1. Ru (elemental ruthenium) in P63/mmc, #194, pair of substitutional manganese (replacing ruthenium) and interstitial carbon atoms, 4.50 Å pair in a 96-site cell, 1 host atom common to both first shells, C–Ru coordination number 6: r2SCAN shortest C-Ru distance 1.99 Å